Simulation summary

We ran DFT-PBEsol on the (100) surface of SnTe5 in P2/m (5.5 Å film) and found that its electron affinity is 5.5 eV.
We ran HSE12s on the (101) surface of Br2Cl4Cs2V in I4/mmm (film 11.9 angstroms in thickness) and found that its electron affinity is 4.9 eV.
When a nanosheet of Ca2HgBr6 (calcium mercury bromide) in C2/m (number of layers: 3) is calculated with DFT (LDA), the electron affinity is 5.4 eV.
We ran DFT-PBEsol on a neutral zirconium monovacancy (VZr) in a sheet of Br2S2Zr (30-atom supercell) and found that its electron affinity is 5.9 eV.
When the (10-10) surface of MgZn5Se4Te2 in P31m (12.4 Å film) is calculated with DFT (r2SCAN), the electron affinity is 3.4 eV.
We ran rev-vdW-DF2 on a sheet of SnGeSSe in P21/m (1 layer) and found that its electron affinity is 3.9 eV.
We ran DFT-PBEsol on the (010) surface of Cd2HgSeTe2 in Cmc21 (film 3.9 angstroms in thickness) and found that its electron affinity is 3.9 eV.
When the (010) surface of FLaO3Se in P21/m (film 11.1 angstroms in thickness) is calculated with DFT-PBEsol (remark: doubtful: the cells may differ in a second way, such as a distortion that only some of them made, so their differences needn't come from the stated change), the electron affinity is 2.6 eV.